Relaxed structures from a DFT study of Ni(EtCp)2 adsorbed on Al/Ni-terminated NiAl(110) precovered with 1.8 CH3CH(CH2)CH3 per nm²

They can include metastable forms and reference structures, such as a clean host or a free molecule. Learned potentials proposed many of the starting structures, and made any amorphous part.

A slab (Al56C26H45Ni57), relaxed in rev-vdW-DF2 with the first 56 atoms held:
184
Lattice="14.112 0 0 -4.704 11.6418 0 0 0 27.5" pbc="T T F"
Ni 0 0 6
Ni 7.056 0 6
Al 4.704 0.832 6
Al 11.76 0.832 6
Ni 2.352 1.663 6
Ni 9.408 1.663 6
Al 0 2.495 6
Al 7.056 2.495 6
Ni 4.704 3.326 6
Ni 11.76 3.326 6
Al 2.352 4.158 6
Al 9.408 4.158 6
Ni 0 4.989 6
Ni 7.056 4.989 6
Al -2.352 5.821 6
Al 4.704 5.821 6
Ni 2.352 6.652 6
Ni 9.408 6.652 6
Al 0 7.484 6
Al 7.056 7.484 6
Ni -2.352 8.316 6
Ni 4.704 8.316 6
Al 2.352 9.147 6
Al 9.408 9.147 6
Ni 0 9.979 6
Ni 7.056 9.979 6
Al -2.352 10.81 6
Al 4.704 10.81 6
Ni 3.528 0 8.037
Ni 10.584 0 8.037
Al 1.176 0.832 8.037
Al 8.232 0.832 8.037
Ni 5.88 1.663 8.037
Ni 12.936 1.663 8.037
Al 3.528 2.495 8.037
Al 10.584 2.495 8.037
Ni 1.176 3.326 8.037
Ni 8.232 3.326 8.037
Al -1.176 4.158 8.037
Al 5.88 4.158 8.037
Ni 3.528 4.989 8.037
Ni 10.584 4.989 8.037
Al 1.176 5.821 8.037
Al 8.232 5.821 8.037
Ni -1.176 6.652 8.037
Ni 5.88 6.652 8.037
Al 3.528 7.484 8.037
Al 10.584 7.484 8.037
Ni 1.176 8.316 8.037
Ni 8.232 8.316 8.037
Al -1.176 9.147 8.037
Al 5.88 9.147 8.037
Ni -3.528 9.979 8.037
Ni 3.528 9.979 8.037
Al 1.176 10.81 8.037
Al 8.232 10.81 8.037
Al 4.698 0.812 10.037
Ni 2.332 1.623 10.015
Al -0.003 2.489 10.043
Ni 0.01 4.966 10.005
Al -2.34 5.814 10.044
Ni 9.414 6.678 10.016
Al 0.012 7.461 10.043
Al 7.073 7.494 10.02
Ni -0.018 9.973 10.008
Ni 7.074 9.971 9.999
Al 4.718 10.821 10.025
Ni -4.694 11.635 10.019
Ni 2.351 11.637 10.004
Al 11.766 0.833 10.065
Ni 9.441 1.693 10.1
Al 7.061 2.483 10.052
Ni 4.722 3.323 10.088
Ni 11.73 3.307 10.113
Al 2.361 4.144 10.082
Al 9.411 4.174 10.077
Ni 7.041 4.991 10.068
Al 4.705 5.805 10.112
Ni -2.351 8.31 10.062
Ni 4.686 8.305 10.102
Al 2.349 9.136 10.09
Al 9.446 9.17 10.131
Al -2.38 10.774 10.133
Ni 2.401 6.653 10.16
Ni 5.871 1.623 11.944
Ni 5.976 6.737 11.934
Ni 3.588 10.053 11.935
Ni 10.566 0.004 11.962
Ni 12.97 1.648 11.96
Ni 1.162 3.257 11.99
Ni 8.212 3.314 11.957
Ni 10.629 5.01 11.964
Ni -1.173 6.634 11.976
Ni 1.133 8.261 11.97
Ni 8.204 8.294 11.97
Ni -1.12 11.614 11.977
Al 3.494 2.406 12.101
Ni 3.519 4.915 12.055
Al 1.148 5.75 12.147
Al 10.584 7.457 12.143
Al -1.125 9.126 12.133
Al 5.917 9.187 12.15
Al 8.203 10.81 12.102
Al 1.177 0.791 12.155
Al 8.205 0.837 12.163
Al -1.14 4.149 12.158
Al 8.279 5.812 12.177
Al 1.204 10.786 12.159
Al 5.913 4.121 12.276
Al 3.558 7.518 12.392
Ni -3.491 9.93 12.411
Al 10.593 2.476 12.502
H 3.807 5.013 13.897
C 4.882 4.662 13.998
H -1.672 6.93 14.35
H 1.99 8.019 14.322
H 5.381 5.561 14.404
C 3.069 7.762 14.378
C -3.615 10.606 14.426
C 10.589 2.79 14.527
C -3.58 9.158 14.481
H 3.986 9.717 14.525
H 4.647 2.572 14.554
H 10.812 3.87 14.63
H 9.62 8.571 14.596
H 9.567 11.155 14.592
H 10.784 0.034 14.674
H 12.519 1.844 14.777
H 9.556 2.658 14.9
H 7.028 3.185 14.946
H 3.114 6.79 14.904
H 5.798 8.002 14.873
H 2.638 0.465 15.146
C 4.874 3.537 15.058
C -2.377 11.063 15.088
C -2.333 8.767 15.172
C 3.798 8.845 15.187
C -1.515 9.945 15.308
C 11.576 1.954 15.355
C -1.89 7.35 15.362
H -0.453 9.978 15.543
C 11.024 0.554 15.618
H 2.79 3.836 15.643
C 6.253 3.395 15.702
H 11.375 6.746 15.733
C 5.148 8.345 15.697
H 0.222 7.655 15.802
H 1.998 9.791 15.979
C 3.787 3.778 16.11
H 10.095 0.609 16.213
H 6.535 4.327 16.222
C -0.658 7.159 16.239
H 5.683 9.138 16.243
H 7.041 11.572 16.173
H -0.417 6.09 16.331
H 6.266 2.576 16.438
H 9.248 7.163 16.424
H 5.006 7.492 16.384
C 2.936 9.347 16.351
H 12.377 3.648 16.476
H 3.966 4.726 16.645
C 11.926 2.662 16.67
H 7.968 9.343 16.733
Ni -2.818 9.992 16.766
H 3.769 2.967 16.856
H 7.571 6.905 16.945
H 3.464 10.117 16.938
H 2.673 8.518 17.03
H -0.812 7.568 17.249
H 12.641 2.075 17.271
H 11.02 2.818 17.279
C 8.54 7.322 17.252
C 8.399 8.805 17.593
H 13.901 0.014 17.677
C 9.671 9.491 18.005
C -4.211 10.895 18.01
H 8.896 6.738 18.114
H 7.663 8.915 18.411
C -3.231 8.879 18.502
C -2.891 11.145 18.541
H -3.064 7.808 18.596
H 2.272 0.482 18.658
C -2.308 9.899 18.882
H -1.311 9.743 19.284
